According to r2SCAN meta-GGA, Pd substituting for Pt in Pt2Sn in I4/mmm (1 in 16) has a N(E) within ~0.4 eV of EF of 0.337 states/eV per atom.
According to SCAN+rVV10, a neutral Si vacancy (site 2 of 4) in Si4C in C2/m (30-atom cell) has a N(E) within ~0.4 eV of EF of 0.249 states/eV per atom.
According to r2SCAN meta-GGA, Bi substituting for Nd in NdTlS2 in R-3m (1 in 7) has a N(E) within ~0.4 eV of EF of 0.049 states/eV per atom, a spin polarization P close to the Fermi level of 97.17 %, a net spin magnetisation per cell of 18 μB and a max. atomic spin moment ms of 2.740 μB.
According to DFT (PBEsol), trigonal Pt2AuTe3 in P-3m1 has a N(E) within ~0.4 eV of EF of 0.396 states/eV per atom.
According to HSE06 hybrid DFT, the point defect Pt_Ni (site 2 of 2) in hexagonal MnNi6Sb in P-6m2 (1 in 18) (remark: not the ground state) has a N(E) within ~0.4 eV of EF of 0.311 states/eV per atom, a spin polarization P close to the Fermi level of -22.41 %, a net spin magnetisation per cell of 22.48 μB and a max. atomic spin moment ms of 4.089 μB.
At the DFT (PBEsol) level, monoclinic Ta2W3Mo2 in C2/m shows a N(E) within ~0.4 eV of EF of 0.481 states/eV per atom.
According to v2-sregTM, the point defect V_Au⁰ in rhombohedral Ca4PdAu2Ag in R-3m (32-atom cell) has a N(E) within ~0.4 eV of EF of 0.564 states/eV per atom.
At the vdW-DF-C09 level, cubic Zr4N in Pm-3m shows a N(E) within ~0.4 eV of EF of 0.864 states/eV per atom.
According to vdW-DF3-opt1, the point defect O_N (site 4 of 7) in rhombohedral Hf4Zr2TiN7 in R3m (14.3% O) has a N(E) within ~0.4 eV of EF of 0.351 states/eV per atom.
According to HSE06 hybrid DFT, the point defect Hf_Sc in rhombohedral Sc2Ru3Ni in R-3m (1 in 8) has a N(E) within ~0.4 eV of EF of 0.489 states/eV per atom.
At the HSE06 hybrid DFT level, the point defect Ge_Ru in tetragonal RuO2 (ruthenium dioxide) in P42/mnm (1 in 8) shows a N(E) within ~0.4 eV of EF of 0.201 states/eV per atom.
According to mTASK, the point defect V_Pd⁰ (site 2 of 5) in tetragonal ZrPd14Au in P4/mmm (32-atom cell) has a N(E) within ~0.4 eV of EF of 1.043 states/eV per atom.